Q: What does PET-OMAD-S (machine-learned potential) give for CdAs [P63/mmc]?
A: The formation energy from the elements is 0.2 eV per atom.

Task: estimate the PBE result for monoclinic As3 In8 P5 [#6].
Answer: formation energy from the elements -0.2 eV per atom

Q: What does r2SCAN give for trigonal Al6 C10 Hf3 Nb3 [#164] (remark: doubtful: it includes the strain energy of another functional's geometry)?
A: The formation energy from the elements is -0.6 eV per atom.

Task: estimate the LDA result for orthorhombic Fe1 Mn1 Se1 Te1 [#25] (remark: doubtful: it includes the strain energy of another functional's geometry).
Answer: formation energy from the elements -0.1 eV per atom

Q: What does LDA give for tetragonal Al1 O6 Pb2 Ta1 [#123]?
A: The formation energy from the elements is -2.5 eV per atom.

Task: estimate the PBE+U result for Y2Ag2Mn3O10 [I4/mmm].
Answer: formation energy from the elements -2.1 eV per atom

Task: estimate the PET-MAD-S 1.6 (machine-learned potential) result for orthorhombic Al3 B5 Si1 [#38].
Answer: formation energy from the elements 0.2 eV per atom

Task: estimate the PBEsol result for monoclinic Ge4 Si4 Ta1 Ti3 [#5].
Answer: formation energy from the elements -0.6 eV per atom

Q: What does r2SCAN give for a sheet of Pt3 Se4 Te2 (remark: doubtful: it includes the strain energy of another functional's geometry)?
A: The formation energy from the elements is -0.4 eV per atom.

Task: estimate the PBE+U result for monoclinic Ba2 Cr1 O5 V1 [#9].
Answer: formation energy from the elements -2.6 eV per atom

Task: estimate the PBE result for tetragonal Ge1 Mg1 O2 [#129] (remark: doubtful: it includes the strain energy of another functional's geometry).
Answer: formation energy from the elements -1.5 eV per atom

Q: What does PBE give for orthorhombic Hf1 O4 Sn1 [#30] (remark: doubtful: it includes the strain energy of another functional's geometry)?
A: The formation energy from the elements is -2.6 eV per atom.

Task: estimate the optB88-vdW result for tetragonal Cd2 Pt1 Zn1 [#123].
Answer: formation energy from the elements -0.1 eV per atom

Q: What does r2SCAN give for orthorhombic O4 Si1 Ti1 [#65]?
A: The formation energy from the elements is -3.1 eV per atom.

Q: What does PBE give for Tb2Co7B3 [P6/mmm]?
A: The formation energy from the elements is -0.4 eV per atom.

Q: What does PBEsol give for tetragonal Co1 Ir2 Si6 [#139]?
A: The formation energy from the elements is -0.6 eV per atom.

Q: What does PBEsol give for orthorhombic NiGe [#62]?
A: The formation energy from the elements is -0.4 eV per atom.

Q: What does WC give for trigonal Cs1 In1 Mo2 O8 [#164] (remark: doubtful: it includes the strain energy of another functional's geometry)?
A: The formation energy from the elements is -2.0 eV per atom.

Q: What does PBE give for Cd2PCl [R-3m]?
A: The formation energy from the elements is -0.3 eV per atom.

Q: What does PET-OMAD-S+D3(BJ) (machine-learned potential) give for orthorhombic Hg4 S1 Se1 Te2 [#39]?
A: The formation energy from the elements is -0.1 eV per atom.

Q: What does MACE-MPA-0 (machine-learned potential) give for tetragonal Ba2 Hf1 O6 Zr1 [#123]?
A: The formation energy from the elements is -3.5 eV per atom.

Q: What does PET-OMat-S (machine-learned potential) give for NiCu2Ag [P4/mmm]?
A: The formation energy from the elements is 0.1 eV per atom.

Q: What does r2SCAN give for monoclinic O3 Pb2 [#14]?
A: The formation energy from the elements is -1.1 eV per atom.
When it is measured, the formation enthalpy is -491.7 kJ/mol (298 K).

Q: What does AM05 give for rhombohedral Co1 Cu4 [#166] (remark: doubtful: it includes the strain energy of another functional's geometry)?
A: The formation energy from the elements is 0.1 eV per atom.